Simulation summary

HSE gives Cs2K3NpO6 in C2/m a calculated Eg^dir of 3.29 eV, a bandgap calculated with spin–orbit coupling (SOC) of 2.93 eV and a calculated smallest direct gap including spin–orbit coupling (SOC) of 2.94 eV.

HSE predicts that triclinic CuSb6O8(SO4)2 in P-1, no. 2 has a calculated Eg^dir of 2.94 eV and a bandgap calculated with spin–orbit coupling (SOC) of 2.90 eV.